r²SCAN predicts that In6Ga2Te6SeS [P1] (remark: doubtful: it includes the strain energy of another functional's geometry) has an energy of mixing from In3GaTe3Se and In3GaTe3S in the Cm structure of 0.309 meV/atom.